Computed values

DFT-r2SCAN predicts that SrGa₂Sn₄ (Cmmm, No. 65) has a L* (CIELAB colour) of 87, a CIE 1976 a* coordinate of 0.00, a CIE 1976 b* coordinate of 1 and a CIELAB chroma C* of 1.